r2SCAN meta-GGA gives interstitial O in amorphous In-Ga-Zn oxide (In:Ga:Zn = 2:1:2) (at a site where it rests at charge 0 as a peroxide ion, with O bonded to Zn at 1.94 Å, Zn at 1.95 Å, and O bonded to Ga at 1.90 Å, Zn at 2.10 Å) (remark: a learned potential made the glass; not checked against measurements, and a related check on crystals missed; the RPA puts such levels lower in energy; one site in one model; includes a lasting rearrangement of the glass) an E_CBM - E(2−/0) of 0.53 eV.
r2SCAN meta-GGA gives interstitial H in amorphous In-W oxide (In:W = 14:1) (mean over sites) (remark: a learned potential made the glass; not checked against measurements; the RPA puts such levels lower in energy; single trapped electrons weren't searched, and may be lower in hybrids) a conduction band minimum minus the (+1/-1) transition level (hydride centers only at charge -1) of -1.26 eV.
HSE06 hybrid DFT predicts that H interstitial in amorphous Sn-Zn-O (Sn:Zn = 1:2) (mean of the samples) (remark: a learned potential made the glass; not checked against measurements; the RPA puts such levels lower in energy; some of its traps are shallow in r2SCAN, and may ionise in a larger cell) has a trap depth below E_C of the (+1/-1) level, with the energetically preferred site taken for each charge of -0.39 eV.
HISS gives O vacancy in amorphous In–Zn–O with a cation ratio In:Zn of 1:3 (mean of the samples) (remark: a learned potential made the glass; not checked against measurements; some of its traps are shallow in r2SCAN, and may ionise in a larger cell) a trap depth below E_C of the (+2/0) level, with the energetically preferred site taken for each charge of -0.12 eV.
HSE06 (relaxed in HSE06) predicts that interstitial H in amorphous In-Sb oxide (In:Sb = 5:1) (mean over sites) (remark: a learned potential made the glass; not checked against measurements; the RPA puts such levels lower in energy) has a conduction band minimum minus the (+1/-1) transition level (hydride centers only at charge -1) of -1.40 eV.
HSE06 hybrid DFT gives N on O's site in amorphous Ga-Zn oxide (Ga:Zn = 1:2) (mean over sites) (remark: a learned potential made the glass; not checked against measurements, and a related check on crystals missed; a single hole may be bound too weakly) an E_CBM - E(0/+) of 1.38 eV, an E_CBM - E(−/0) of 1.13 eV, an E(0/+) - E_VBM of 1.38 eV and an E(−/0) - E_VBM of 1.63 eV.
HISS gives F_O in amorphous Ga-Zn oxide (Ga:Zn = 5:1) (on a fourfold-coordinated O site with Ga (1.90, 1.92 Å) and Zn (2.01, 2.12 Å) neighbors in the defect-free host) (remark: a learned potential made the glass; not checked against measurements; one site in one model; one of its charges may have a lower form; includes a lasting rearrangement of the glass) an E_CBM - E(−/+) of -0.11 eV.
DD-PBE0 predicts that interstitial O2 in amorphous In-Ga-O (In:Ga = 2:1) (at a site beside a void where it rests at charge 0 as a triplet O2 molecule, with O bonded to In at 2.33 Å, In at 2.52 Å, and O bonded to In at 2.64 Å, In at 2.65 Å) (remark: a learned potential made the glass; not checked against measurements, and a related check on crystals missed; one site in one model) has an E_CBM - E(2−/−) of 1.16 eV.
r2SCAN meta-GGA gives H interstitial in amorphous In-Ti-O (In:Ti = 5:1) (155-atom cell, configuration 2) (remark: a learned potential made the glass; not checked against measurements; the RPA puts such levels lower in energy) an E_CBM − ε(+1/-1) for the lowest-energy site at each q (hydride only at q = -1) of -1.08 eV and a trap depth below E_C of the (+1/-1) level, with the energetically preferred site taken for each charge of -0.73 eV.
HISS gives the F_O defect in amorphous InGaZnO4 with a low mass density of 5.53 g cm⁻³ (nearest neighbors of the original O atom: Zn (1.82 Å), Ga (1.90 Å), In (2.21 Å), In (2.49 Å)) (remark: a learned potential made the glass; not checked against measurements; one site in one model; one of its charges may have a lower form; includes a lasting rearrangement of the glass) an E_CBM - E(−/+) of -0.04 eV.
r2SCAN meta-GGA gives interstitial O in amorphous In-Zn oxide (In:Zn = 5:1) (at a site where it rests at charge 0 as a peroxide ion, with O bonded to In at 2.26 Å, In at 2.33 Å, and O bonded to Zn at 2.06 Å, In at 2.29 Å, In at 2.36 Å) (remark: a learned potential made the glass; not checked against measurements, and a related check on crystals missed; the RPA puts such levels lower in energy; one site in one model; includes a lasting rearrangement of the glass) an E_CBM - E(2−/0) of 0.37 eV.
HSE06 hybrid DFT predicts that hydrogen interstitial (H_i) in a-In-Ga-Zn-O with In:Ga:Zn = 1:1:2 (162-atom cell, configuration 1) (remark: a learned potential made the glass; not checked against measurements; the RPA puts such levels lower in energy) has a trap depth below E_C of the (+1/-1) level, with the energetically preferred site taken for each charge of -0.53 eV.